First-principles data

crystal	symmetry	theory	absorption cross section per unit volume of a small sphere in water from 400 to 700 nm [μm²/μm³]	absorption cross section per unit volume of a small sphere in water from 700 to 1350 nm [μm²/μm³]
BaPdSb	I41md	r²SCAN+rVV10	22	10
trigonal Zr6CO	P-31c, no. 163	DFT (r2SCAN)	16	5.2